Simulation summary

RPBE run on Ni-rich antiphase boundary formed on (1 0 0) between domains of CsCl-type NiAl displaced by 1/2[1 -1 1] (remark: not checked against measurements) finished: specific energy of the antiphase boundary, referenced to an elemental aluminum reservoir = 2.299 J m-2
PBEsol run on antiphase boundary on (1 1 0) with displacement vector 1/2[1 -1 0] in L12 Al3Sc (remark: not checked against measurements) finished: APB formation energy per unit area = 0.593 J m-2
RPBE run on fault into which the 1/2[1 -1 1] APB on (1 1 0) relaxes in CsCl-type OsAl (final fault vector about [0.65 -0.65 0.5]) (remark: not checked against measurements; it slid to another displacement vector as it relaxed) finished: APB formation energy per unit area = 0.266 J m-2
r2SCAN run on Ir-rich antiphase boundary formed on (1 0 0) between domains of CsCl-type IrAl displaced by 1/2[1 -1 1] (remark: not checked against measurements) finished: specific energy of the antiphase boundary, referenced to an elemental aluminum reservoir = 4.595 J m-2